Simulation summary

## α-cristobalite SiO₂(101) with 4.9 Q³ silanols/nm², C atom (in C2H6O2Sb; bonded to 2 H, O and C) of the adsorbed product of the step O-Sb(OEt)2* + H2O → O-Sb(OH)(OEt)* + EtOH (earlier: Sb(OEt)3 binds at O-H and loses OEt as EtOH), coverage 0.61 per nm²
r2SCAN+rVV10 results
remark: the product may have lower forms
minimum C–H bond length: 1.09 Å
d_max(C–H): 1.10 Å
d(C–O): 1.44 Å
interatomic distance between bonded C atoms: 1.51 Å
height h above the top non-H atom of the adsorbate-free slab: 2.2 Å

## gas-phase dissociation TaCl3(OiPr)2⁺ → TaCl2(OiPr)2 + Cl⁺
ωB97M-V//ωB97X-D3(BJ) results
remark: not checked against measurements
D(0 K): 7.96 eV

## gaseous SiF3(OtBu), name: (tert-butoxy)trifluorosilane
G0W0@ωB97X-D3(BJ)//ωB97X-D3(BJ) results
remark: not checked against measurements
vertical ionization energy from occupied level 16 (counted from the HOMO, degenerate levels as one): 20.5 eV
vertical ionization energy from occupied level 17 (counted from the HOMO, degenerate levels as one): 23.1 eV
vertical ionization energy from occupied level 18 (counted from the HOMO, degenerate levels as one): 25.8 eV
vertical ionization energy from occupied level 19 (counted from the HOMO, degenerate levels as one): 32.0 eV
vertical ionization energy from occupied level 20 (counted from the HOMO, degenerate levels as one): 37.7 eV
vertical ionization energy from occupied level 21 (counted from the HOMO, degenerate levels as one): 38.5 eV

## amorphous 3:2:1 indium-gallium-zinc oxide, O atom (bonded to 1 In and 2 Ga; 3.44 Å from the defect) at an O vacancy with two H 2.1 and 4.1 Å away (charge +2; as one H on metal and a hydroxyl; the missing O was bonded to 1 In and 2 Ga; the metals nearest to the vacant site are Ga at 2.4 Å, In at 2.5 Å, Ga at 2.6 Å, In at 3.2 Å and In at 3.3 Å)
r2SCAN results
remark: such values missed their lab check; a learned potential made the glass
NQCC C_Q for ¹⁷O: 4.14 MHz
quadrupole asymmetry parameter η: 0.68

## Σ3 (111)[1-10] symmetric tilt grain boundary in fluorite NiSi2, pulled along its normal at 0 K with the lateral lattice held, 30-site bicrystal 3.8 Å across at its narrowest with boundaries 16 Å apart, 450 eV cutoff, strain counted from the clean bicrystal's length
r2SCAN results
maximally elongated Si–Si bond length at maximum stress: 2.92 Å
maximum cavity radius at peak stress, measured to the closest nucleus: 2.6 Å
largest lateral relative displacement of neighbouring atom pairs at maximum stress: 0.0 Å

## hydroxylated (0001) surface of wurtzite ZnO with 5.6 bridging OH groups per nm², surface Zn atom (bonded to 3 O, and to N of the adsorbate; 1.3 Å below the adsorbate-free surface's top heavy atom) beside intact adsorbed trisilylamine, coverage 0.92 per nm²
HSE06 ΔSCF on r2SCAN+rVV10 geometries results
remark: its lab check passed, but had no case like this; the slab has an unscreened polarization field; the slab's own field lowers the top's lines by roughly 0.2 eV against the substrate's; its calibration, in a metal, may not carry over; at best metastable, as a reacted form is lower; a bond of the surface opens
Zn 2p3/2 BE (vs. E_vac of the adsorbate-free surface, one-point calibration to experiment): 1024.52 eV

## O₂ on the hydroxylated (001) facet of monoclinic-phase ZrO₂ bearing 7.5 bridging OH nm⁻², coverage 0.93 per nm², intact
rev-vdW-DF2//r2SCAN+rVV10 results
remark: not checked against measurements
electronic adsorption energy ΔE_ads, exothermic negative: -0.14 eV

## amorphous 1:2:1 indium-gallium-zinc oxide, Ga atom (bonded to 4 O; 3.28 Å from the defect) at interstitial H (charge -1; as a hydroxyl; nearest metals In at 2.7 Å, In at 2.9 Å, Ga at 3.1 Å, Ga at 3.2 Å and In at 3.2 Å)
HSE06 on r2SCAN geometries results
remark: such values missed their lab check; a learned potential made the glass; metals trap two of the electrons, and in HSE06 such forms are almost never as stable as charge +1; includes a lasting rearrangement of the glass
⁷¹Ga quadrupole coupling constant (C_Q): 5.5 MHz